Simulation summary

Within DD-PBE0 on HSE06 geometries, the point defect Cd_Zr in monoclinic zirconium oxide (charge -1, spin 1/2, about C1 symmetry, nucleus: Cd with 7 O at 2.16 to 2.48 Å, part of the defect, 2.48 Å from the atom with the most spin) (remark: this charge is never the stable one; the isotropic part lacks core polarization) is found to have an isotropic part of the hyperfine interaction with cadmium-111 of 131 MHz and an axial hyperfine parameter b of ¹¹¹Cd (defined by A∥ = a + 2b) of -11.2 MHz.